Simulation summary

With HSE06 hybrid DFT, we obtain for a Ga dangling bond (backed by two As and one O) with Si in place of the Ga near the interface of Al2O3 on Ga-terminated GaAs(001) (site in GaAs, distance to interface 2 = 0.5 Å, lower (001) face terminated by cations, next to Al2O3) (remark: one site in one model; one charge is only metastable; includes a wider rearrangement of the stack; this method missed its lab check) an E_t − E_v (0/-1), GaAs of 2.39 eV and an E_t − E_v (-1/-2), GaAs of 1.34 eV.